Calculated properties

When hole carriers in triclinic AgH3C5O3S (space group P-1, triclinic) is calculated with r2SCAN with spin–orbit coupling, the 600 K Seebeck coefficient when doped to 1e+18 carriers per cubic centimeter is 734 μV K⁻¹, the 600 K Seebeck coefficient when doped to 1e+19 carriers per cubic centimeter is 536 μV K⁻¹, the 600 K Seebeck coefficient when doped to 1e+20 carriers per cubic centimeter is 338 μV K⁻¹ and the 600 K Seebeck coefficient when doped to 1e+21 carriers per cubic centimeter is 143 μV K⁻¹.

When free carriers (electrons) in tetragonal ZnP2 is calculated with r2SCAN with spin–orbit coupling, the 600 K Seebeck coefficient when doped to 1e+18 carriers per cubic centimeter is -610 μV K⁻¹, the 600 K Seebeck coefficient when doped to 1e+19 carriers per cubic centimeter is -412 μV K⁻¹, the 600 K Seebeck coefficient when doped to 1e+20 carriers per cubic centimeter is -219 μV K⁻¹ and the 600 K Seebeck coefficient when doped to 1e+21 carriers per cubic centimeter is -80 μV K⁻¹.

We ran r2SCAN with spin–orbit coupling on free carriers (electrons) in tetragonal BaSrAg2Se2F2 (space group P4mm, tetragonal) and found that its 600 K Seebeck coefficient when doped to 1e+18 carriers per cubic centimeter is -442 μV K⁻¹, its 600 K Seebeck coefficient when doped to 1e+19 carriers per cubic centimeter is -249 μV K⁻¹ and its 600 K Seebeck coefficient when doped to 1e+20 carriers per cubic centimeter is -93 μV K⁻¹.

We ran r2SCAN with spin–orbit coupling on free carriers (electrons) in M-NdNbO4 and found that its 600 K Seebeck coefficient when doped to 1e+18 carriers per cubic centimeter is -735 μV K⁻¹, its 600 K Seebeck coefficient when doped to 1e+19 carriers per cubic centimeter is -537 μV K⁻¹, its 600 K Seebeck coefficient when doped to 1e+20 carriers per cubic centimeter is -342 μV K⁻¹ and its 600 K Seebeck coefficient when doped to 1e+21 carriers per cubic centimeter is -164 μV K⁻¹.

When free carriers (electrons) in monoclinic MgCdS2 (space group Cm, monoclinic) is calculated with HSE06 with spin–orbit coupling, the 600 K Seebeck coefficient when doped to 1e+18 carriers per cubic centimeter is -400 μV K⁻¹, the 600 K Seebeck coefficient when doped to 1e+19 carriers per cubic centimeter is -210 μV K⁻¹ and the 600 K Seebeck coefficient when doped to 1e+20 carriers per cubic centimeter is -69 μV K⁻¹.

When free carriers (electrons) in trigonal CaMg5Bi4 (space group P-3m1, trigonal) is calculated with r2SCAN with spin–orbit coupling (remark: The undoped crystal's own electrons and holes change the coefficient by 10 μV/K or more up to 10¹⁹ per cm³ at 300 K, up to 10²⁰ at 600 K and up to 10²⁰ at 900 K, and the second set's often at heavier doping and lower temperature too. Those values hang on the gap, and on giving electrons and holes the same relaxation time. r2SCAN usually makes a gap too narrow. HSE06 gives these bands no gap), the 600 K Seebeck coefficient when doped to 1e+18 carriers per cubic centimeter is -81 μV K⁻¹, the 600 K Seebeck coefficient when doped to 1e+19 carriers per cubic centimeter is -109 μV K⁻¹, the 600 K Seebeck coefficient when doped to 1e+20 carriers per cubic centimeter is -167 μV K⁻¹ and the 600 K Seebeck coefficient when doped to 1e+21 carriers per cubic centimeter is -37 μV K⁻¹.

When hole carriers in triclinic ZnAu2(CN)8·8H2O (space group P-1, triclinic) is calculated with r2SCAN with spin–orbit coupling (remark: The holes are so heavy that they may hop rather than move in bands, which the calculation assumes), the 600 K Seebeck coefficient when doped to 1e+18 carriers per cubic centimeter is 715 μV K⁻¹, the 600 K Seebeck coefficient when doped to 1e+19 carriers per cubic centimeter is 516 μV K⁻¹, the 600 K Seebeck coefficient when doped to 1e+20 carriers per cubic centimeter is 316 μV K⁻¹ and the 600 K Seebeck coefficient when doped to 1e+21 carriers per cubic centimeter is 95 μV K⁻¹.

We ran r2SCAN with spin–orbit coupling on free carriers (electrons) in monoclinic GeP7 (space group P2_1/c, monoclinic) (remark: The undoped crystal's own electrons and holes change the coefficient by 10 μV/K or more up to 10¹⁹ per cm³ at 900 K, and the second set's often at heavier doping and lower temperature too. Those values hang on the gap, and on giving electrons and holes the same relaxation time. r2SCAN usually makes a gap too narrow. HSE06 gives these bands a gap of 1.12 eV) and found that its 600 K Seebeck coefficient when doped to 1e+18 carriers per cubic centimeter is -649 μV K⁻¹, its 600 K Seebeck coefficient when doped to 1e+19 carriers per cubic centimeter is -460 μV K⁻¹, its 600 K Seebeck coefficient when doped to 1e+20 carriers per cubic centimeter is -266 μV K⁻¹ and its 600 K Seebeck coefficient when doped to 1e+21 carriers per cubic centimeter is -105 μV K⁻¹.

When hole carriers in trigonal K2Pb2Ge2O7 (space group P-3, trigonal) is calculated with r2SCAN with spin–orbit coupling, the 600 K Seebeck coefficient when doped to 1e+18 carriers per cubic centimeter is 750 μV K⁻¹, the 600 K Seebeck coefficient when doped to 1e+19 carriers per cubic centimeter is 552 μV K⁻¹, the 600 K Seebeck coefficient when doped to 1e+20 carriers per cubic centimeter is 354 μV K⁻¹ and the 600 K Seebeck coefficient when doped to 1e+21 carriers per cubic centimeter is 159 μV K⁻¹.

We ran r2SCAN with spin–orbit coupling on electrons in WMoSe4 (space group P-3m1) (remark: The undoped crystal's own electrons and holes change the coefficient by 10 μV/K or more up to 10¹⁸ per cm³ at 900 K, and the second set's often at heavier doping and lower temperature too. Those values hang on the gap, and on giving electrons and holes the same relaxation time. r2SCAN usually makes a gap too narrow. HSE06 gives these bands a gap of 1.31 eV) and found that its 600 K Seebeck coefficient when doped to 1e+18 carriers per cubic centimeter is -685 μV K⁻¹, its 600 K Seebeck coefficient when doped to 1e+19 carriers per cubic centimeter is -487 μV K⁻¹, its 600 K Seebeck coefficient when doped to 1e+20 carriers per cubic centimeter is -292 μV K⁻¹ and its 600 K Seebeck coefficient when doped to 1e+21 carriers per cubic centimeter is -120 μV K⁻¹.

When electrons in SrTiF6 (space group Fm-3m) is calculated with HSE06 with spin–orbit coupling (remark: The electrons are so heavy that they may hop rather than move in bands, which the calculation assumes), the 600 K Seebeck coefficient when doped to 1e+18 carriers per cubic centimeter is -865 μV K⁻¹, the 600 K Seebeck coefficient when doped to 1e+19 carriers per cubic centimeter is -667 μV K⁻¹, the 600 K Seebeck coefficient when doped to 1e+20 carriers per cubic centimeter is -468 μV K⁻¹ and the 600 K Seebeck coefficient when doped to 1e+21 carriers per cubic centimeter is -268 μV K⁻¹.

We ran r2SCAN with spin–orbit coupling on free carriers (electrons) in triclinic Sr4Hf3TiO12 (space group P-1, triclinic) and found that its 600 K Seebeck coefficient when doped to 1e+18 carriers per cubic centimeter is -608 μV K⁻¹, its 600 K Seebeck coefficient when doped to 1e+19 carriers per cubic centimeter is -410 μV K⁻¹, its 600 K Seebeck coefficient when doped to 1e+20 carriers per cubic centimeter is -212 μV K⁻¹ and its 600 K Seebeck coefficient when doped to 1e+21 carriers per cubic centimeter is -54 μV K⁻¹.